Computed values

At the harmonic transition-state theory on optB88-vdW//rev-vdW-DF2 level, the step ZrCl4* + AlCl2* → AlCl3* + ZrCl3* on ZrAl3(110) (D0_23 structure, Al-terminated) (remark: the same calculation in rev-vdW-DF2 missed its lab check on barriers; close to its periodic image, so may depend on the cell's size) shows a log10 of the site-normalized forward rate constant in s⁻¹ at unit coverages, 200 °C of 6.8, a log10 of the site-normalized forward rate constant in s⁻¹ at unit coverages, 300 °C of 7.8, a log10 of the site-normalized forward rate constant in s⁻¹ at unit coverages, 400 °C of 8.5 and a log10 of the reverse rate coefficient in s⁻¹ per surface site at 300 °C, for unit coverages of the reacting species of 11.6.
According to harmonic transition-state theory on r²SCAN+rVV10//rev-vdW-DF2, CH$_{3}$CH(CH$_{3}$)OH* → CH$_{3}$CH(CH$_{2}$)OH* + H* on Ru(0001) with 1.9 nm⁻² of preadsorbed 1,3-cyclohexadiene (1.59 nm² cell, chd: 1,3-cyclohexadiene) (remark: the same calculation in rev-vdW-DF2 missed its lab check on clean surfaces' barriers; may be too fast, as any rise to the separated fragments isn't counted) has a base-10 logarithm of the forward reaction rate constant in s⁻¹ at 200 °C of 5.9, a base-10 logarithm of the forward reaction rate constant in s⁻¹ at 300 °C of 7.0 and a base-10 logarithm of the forward reaction rate constant in s⁻¹ at 400 °C of 7.8.
According to harmonic transition-state theory on RPBE//rev-vdW-DF2, the surface reaction cyclo[C(CHC)CHCHCHCH](ads) → cyclo[C(CC)CHCHCHCH](ads) + H(ads) on RuAl(110) with mixed Al/Ru termination has a base-10 logarithm of the forward reaction rate constant in s⁻¹ at 200 °C of 5.4, a base-10 logarithm of the forward reaction rate constant in s⁻¹ at 300 °C of 6.8, a base-10 logarithm of the forward reaction rate constant in s⁻¹ at 400 °C of 7.7 and a log10 of the reverse rate coefficient in s⁻¹ per surface site at 300 °C, for unit coverages of the reacting species of 7.3.
According to harmonic transition-state theory on RPBE//rev-vdW-DF2, the decomposition of surface-bound RhF$_{6}$ to surface-bound RhF$_{5}$ and F on Rh(111) with 5.0 coadsorbed C$_{2}$H$_{5}$ per nm² (lateral cell area: 1.01 nm²) (remark: may be too fast, as any rise to the separated fragments isn't counted) has a base-10 logarithm of the forward reaction rate constant in s⁻¹ at 200 °C of 5.6, a base-10 logarithm of the forward reaction rate constant in s⁻¹ at 300 °C of 7.0 and a base-10 logarithm of the forward reaction rate constant in s⁻¹ at 400 °C of 8.0.
At the harmonic transition-state theory on RPBE//rev-vdW-DF2 level, the reaction Ir(Me-amd)(CO)2* → Ir(CO)2* + Me-amd* on Ir(111) precovered with 7.4 O per nm² (1.61 nm² cell, Me-amd: N,N'-dimethylacetamidinate) (remark: DFT didn't follow the whole path; may be too fast, as any rise to the separated fragments isn't counted; the reactant is unbound in this method, so this means little) shows a base-10 logarithm of the forward reaction rate constant in s⁻¹ at 200 °C of 7.3, a base-10 logarithm of the forward reaction rate constant in s⁻¹ at 300 °C of 8.5 and a base-10 logarithm of the forward reaction rate constant in s⁻¹ at 400 °C of 9.3.
At the harmonic transition-state theory on RPBE//rev-vdW-DF2 level, the surface reaction SiI$_{2}$(a) → SiI(a) + I(a) on the Si termination of hexagonal MoSi$_{2}$(10$\bar{1}$1) (remark: the surface itself rearranges) shows a base-10 logarithm of the forward reaction rate constant in s⁻¹ at 200 °C of 11.9, a base-10 logarithm of the forward reaction rate constant in s⁻¹ at 300 °C of 12.0, a base-10 logarithm of the forward reaction rate constant in s⁻¹ at 400 °C of 12.0 and a log10 of the reverse rate coefficient in s⁻¹ per surface site at 300 °C, for unit coverages of the reacting species of 6.7.
At the harmonic transition-state theory on optB88-vdW//rev-vdW-DF2 level, the reaction Ti(cyclo[CCHCHCHCH])(Cp)* → Ti(Cp)* + cyclo[CCHCHCHCH]* on Si/Ti-terminated C54-TiSi2(131) (axes a < b < c) (remark: the same calculation in rev-vdW-DF2 missed its lab check on barriers; an adsorbate's ring lies on the surface, and has nearly left its metal; the saddle has no imaginary mode on a rigid slab) shows a base-10 logarithm of the forward reaction rate constant in s⁻¹ at 200 °C of 6.1, a base-10 logarithm of the forward reaction rate constant in s⁻¹ at 300 °C of 7.3 and a base-10 logarithm of the forward reaction rate constant in s⁻¹ at 400 °C of 8.1.
At the harmonic transition-state theory on optB88-vdW//rev-vdW-DF2 level, the decomposition of surface-bound NH$_{3}$ to surface-bound NH$_{2}$ and H on Mo(110) with 1.8 coadsorbed CH$_{2}$CHCHCH$_{2}$ per nm² (lateral cell area: 1.12 nm²) (remark: the same calculation in rev-vdW-DF2 missed its lab check on clean surfaces' barriers; the layer has a lower arrangement that the search missed) shows a base-10 logarithm of the forward reaction rate constant in s⁻¹ at 200 °C of 6.0, a base-10 logarithm of the forward reaction rate constant in s⁻¹ at 300 °C of 7.1, a base-10 logarithm of the forward reaction rate constant in s⁻¹ at 400 °C of 7.9 and a log10 of the reverse rate coefficient in s⁻¹ per surface site at 300 °C, for unit coverages of the reacting species of -2.6.
According to harmonic transition-state theory on optB88-vdW//rev-vdW-DF2, the reaction cyclo[CCCHCHCH]* → CCHCHCHC* on Al/Cu-terminated θ-CuAl2(101) (remark: the same calculation in rev-vdW-DF2 missed its lab check on barriers) has a base-10 logarithm of the forward reaction rate constant in s⁻¹ at 200 °C of -2.4, a base-10 logarithm of the forward reaction rate constant in s⁻¹ at 300 °C of 0.4, a base-10 logarithm of the forward reaction rate constant in s⁻¹ at 400 °C of 2.4 and a 300 °C reverse rate constant, log10(k/s⁻¹) of 6.4.
According to harmonic transition-state theory on RPBE//rev-vdW-DF2, the reaction Co(tmeda)Cl2* → Co(CH3N(CH2)CH2CH2N(CH3)CH3)Cl2* + H* on Co/Si-terminated CoSi2(110) (tmeda: tetramethylethylenediamine) has a base-10 logarithm of the forward reaction rate constant in s⁻¹ at 200 °C of -1.0, a base-10 logarithm of the forward reaction rate constant in s⁻¹ at 300 °C of 1.4, a base-10 logarithm of the forward reaction rate constant in s⁻¹ at 400 °C of 3.1, a log10 of the reverse rate coefficient in s⁻¹ per surface site at 300 °C, for unit coverages of the reacting species of -0.6 and a log10 γ at 300 °C, γ = reaction probability per gas-surface collision of -18.8.
At the harmonic transition-state theory on r²SCAN+rVV10//rev-vdW-DF2 level, the reaction CH2C* → CHC* + H* on Ni/Si-terminated NiSi(010) (axes b < a < c) (remark: the same calculation in rev-vdW-DF2 missed its lab check on barriers) shows a base-10 logarithm of the forward reaction rate constant in s⁻¹ at 200 °C of -0.8, a base-10 logarithm of the forward reaction rate constant in s⁻¹ at 300 °C of 1.7, a base-10 logarithm of the forward reaction rate constant in s⁻¹ at 400 °C of 3.4 and a log10 of the reverse rate coefficient in s⁻¹ per surface site at 300 °C, for unit coverages of the reacting species of 6.2.
According to harmonic transition-state theory on optB88-vdW//rev-vdW-DF2, the reaction Ni(acac)* → Ni(CH3C(O)CHC(CH2)O)* + H* on Al-terminated NiAl(100) (acac: acetylacetonate) (remark: the same calculation in rev-vdW-DF2 missed its lab check on barriers) has a base-10 logarithm of the forward reaction rate constant in s⁻¹ at 200 °C of 5.9, a base-10 logarithm of the forward reaction rate constant in s⁻¹ at 300 °C of 7.0, a base-10 logarithm of the forward reaction rate constant in s⁻¹ at 400 °C of 7.8 and a log10 of the reverse rate coefficient in s⁻¹ per surface site at 300 °C, for unit coverages of the reacting species of -1.1.
According to harmonic transition-state theory on r²SCAN+rVV10//rev-vdW-DF2, the reaction AlH(CH3)2Cl* → AlH(CH3)2* + Cl* on Al-terminated Ni2Al3(10-11) (remark: the same calculation in rev-vdW-DF2 missed its lab check on barriers; an earlier saddle may be higher) has a base-10 logarithm of the forward reaction rate constant in s⁻¹ at 200 °C of 11.6, a base-10 logarithm of the forward reaction rate constant in s⁻¹ at 300 °C of 11.7, a base-10 logarithm of the forward reaction rate constant in s⁻¹ at 400 °C of 11.7 and a log10 of the reverse rate coefficient in s⁻¹ per surface site at 300 °C, for unit coverages of the reacting species of 10.4.
At the harmonic transition-state theory on r²SCAN+rVV10//rev-vdW-DF2 level, the dissociation of adsorbed CH$_{2}$OH into adsorbed HCHO and H on the Si/Ti-terminated Ti$_{5}$Si$_{3}$(0001) surface (remark: the same calculation in rev-vdW-DF2 missed its lab check on barriers; run without spin, with rev-vdW-DF2's change with spin added; the program warned about an electronic state) shows a base-10 logarithm of the forward reaction rate constant in s⁻¹ at 200 °C of 7.7, a base-10 logarithm of the forward reaction rate constant in s⁻¹ at 300 °C of 8.6, a base-10 logarithm of the forward reaction rate constant in s⁻¹ at 400 °C of 9.3 and a log10 of the reverse rate coefficient in s⁻¹ per surface site at 300 °C, for unit coverages of the reacting species of -8.9.